Computed values

r2SCAN, harmonic gives Hf$_{12}$Pb$_{5}$B$_{6}$Bi$_{4}$ (space group P$\bar{6}$2m) a lowest optical phonon at Γ (negative if imaginary) by r2SCAN of 20 cm⁻¹, a highest phonon at Γ without the LO shift by r2SCAN of 622 cm⁻¹, a lowest phonon among the waves that double the cell (negative if imaginary) by r2SCAN of -1 cm⁻¹ and a top of the phonon spectrum by r2SCAN of 638 cm⁻¹.